formula  symmetry  case  theory  remark  result
PtPS(001) surface  P213  8.7 Å film  r²SCAN  -  density of states within about 0.2 eV of the Fermi energy 0.349 states/eV per atom
CdZn2S2Te  P3m1  (11-20) surface, 8.1 Å film  SG4  -  calculated VBM–CBM gap 1.60 eV
SrScCuSeTe2  Cmcm  (110) surface, 11.9 Å film  HSE06  -  ionization energy 5.13 eV
In7Ag  P-6m2  -  vdW-DF2  doubtful: it includes the strain energy of another functional's geometry  enthalpy of mixing ΔH_mix with respect to pure P63/mmc silver and P63/mmc indium 36.28 meV/atom
SrO2(010) surface  C2/c  5.7 Å film  r²SCAN  -  ionization energy 2.84 eV
PdAgSn2(11-20) surface  P-3m1  10.4 Å film  mBEEF  -  calculated VBM–CBM gap 0.00 eV
CaLaIrCu  Amm2  -  GGA-PBEsol  -  polycrystalline shear wave velocity 1.913 km s⁻¹; θD from the mean sound velocity 224.9 K
MnFe3  P63/mmc  (0001) surface, 5.8 Å film  r²SCAN  -  total magnetic moment per atom 3.12 μ_B/atom
NbWO4(110) surface  I41md  7.3 Å film  r2SCAN+rVV10  -  WF 4.89 eV
LiIrF6  R-3  magnesium incorporated on the lithium sublattice (Mg(Li)), 1 in 4  r²SCAN  doubtful: the run may have ended in a false, metastable or unconverged electronic or spin state  density of states within about 0.4 eV of the Fermi energy 0.336 states/eV per atom; spin polarization around the Fermi energy -97.43 %
Pt5S5Se3Te2  P3m1  iodine incorporated on the selenium sublattice (I(Se)) (site 1 of 3), 1 in 9  optB88-vdW  -  energy of substitution 0.39 eV
CdAl4As4Se(11-20) surface  R3m  8.1 Å film  HSE06  -  calculated VBM–CBM gap 2.06 eV